When COS₂Y₄ [P2/m] is calculated with r2SCAN meta-GGA, the resistivity times mean free path along worst axis is 21.4 ×10⁻¹⁶ Ω m².